{"formula": "clean W(110)", "case": "surface W atom (bonded to 10 W, and to N of the adsorbate; level with the adsorbate-free surface's top heavy atom) beside intact adsorbed trisilylamine, coverage 0.88 per nm²", "xc": "r2SCAN ΔSCF on r2SCAN+rVV10 geometries", "remark": "its lab check passed, but had no case like this; partly dissociated, with a bond stretched by over 18%; at best metastable, as a reacted form is lower", "W 4f7/2 core-electron binding energy (CEBE) from E_F on a scale anchored to one measured line [eV]": 31.30, "tungsten 4f7/2 core-electron binding energy shift (ΔCEBE) from the same level in the substrate [eV]": -0.09, "initial-state contribution to the substrate-referenced tungsten 4f7/2 binding-energy shift [eV]": 0.03, "relaxation contribution to the W 4f7/2 chemical shift with respect to the substrate peak [eV]": -0.12}